We ran ωB97M-V/SMD//B3LYP-D4 on TS3 of the aqueous Si(NH2)F2-NHSiH3 + H2PO4⁻ reaction (Si–N cleavage, cluster model of SiN_x) (3 further explicit waters, etchant at 1 mol/L, associative path; at this point: H transfer) and found that its Si-N Wiberg bond order (bond to the leaving group) is 0.57, its IAO atomic charge at the Si centre is 1.86 e and its IAO charge on the leaving N is -1.07 e.
When the second transition state in the aqueous cleavage of the Si-N bond of Si(OH)F2-NHSiH3 (a cluster model of silicon nitride) by F⁻ with NH4⁺ (3 further explicit waters, etchant at 1 mol/L, its parts already together, associative path; at this point: 2 H transfers) is calculated with ωB97M-V/SMD//B3LYP-D4, the Si-N Wiberg bond order (bond to the leaving group) is 0.60, the IAO atomic charge at the Si centre is 1.99 e and the IAO charge on the leaving N is -1.06 e.